First-principles data

According to HSE06-D3(BJ)//r2SCAN+rVV10, the reaction OH* + tBuOH → OtBu* + H2O (surface group's replacement) on hydroxylated monoclinic HfO₂(1̄11), with 2.3 terminal OH and 2.3 bridging OH per nm² (1.31 nm² supercell) (remark: not checked against measurements; a lower path may exist; the barrier may be largely the molecule's release from another site) has a reaction barrier with respect to the adsorbed initial state of 0.46 eV, a transition-state energy relative to the separated reactants of -0.99 eV, a reverse activation energy relative to the adsorbed products of 0.04 eV and an overall barrier height including desorption, max(Ej − Ei) over all states i and later states j of 1.26 eV.
At the HSE06 level, an O vacancy with added NH near the Al₂O₃/Si(001) interface (in amorphous Al₂O₃, 0.2 Å from interface 1, where the upper (001) face of Si meets Al₂O₃) (remark: one site in one model) shows a total spin magnetization in charge state 0 of 0.00 Bohr magnetons.